First-principles data

Compound & Space group & System & Method & Electronic density of states near the Fermi level (within about 0.4 eV) [states/eV per atom] \\
\hline
In$_{3}$AlTe$_{8}$ & Cm & - & rVV10 & 0.356 \\
W2TiMoSe8 & Pmm2 & +1.5% shear strain between [010] and [100] & r²SCAN & 0.293 \\
RuCoNi2Si8 & P4/mmm & - & r²SCAN & 0.300 \\
Mg$_{2}$NiRh & P4/mmm & - & r²SCAN & 0.443 \\